Within CCSD(T) (PySCF, basis: cc-pV(T+d)Z), SiCl(OH) insertion into H₃Si-SiH₃ is found to have an insertion barrier height of 110.10 kJ mol⁻¹.

GaH insertion into H₃Si-NH₂ was studied in ωB97M-V (Psi4), where its insertion barrier height equals 74.75 kJ mol⁻¹.